Calculated properties

Crystal  System  Functional  Remark  Ru_Rh–V_Rh pair migration barrier along [-101] [eV]  Ru_Rh–V_Rh pair migration barrier along [1-21] [eV]
Ru diffusion along the coincidence interface of Rh(111) with Ta-terminated WC-type TaN(0001)  matched at 16:13 surface cells, rotated by 13.9°, TaN strained by 1.5% and 1.5%  RPBE  the same calculation in r2SCAN missed its lab check; an idealized interface  1.51  1.51